Computed values

At the PET-OMat-S (machine-learned potential) level, B2 Ga2 Nb1 Ta3 (Cm, No. 8) shows a bulk modulus K of 164 GPa.

At the SevenNet-l3i5 (machine-learned potential) level, HfTi3Ru2Pt2Sb4 (C2) shows a bulk modulus K of 157 GPa.

According to LDA, BeMg3S4 (P-43m) has a bulk modulus K of 70 GPa.

At the MACE-MPA-0 (machine-learned potential) level, Cs1 Ir3 Rb2 Te6 (Cm, No. 8) shows a bulk modulus K of 45 GPa.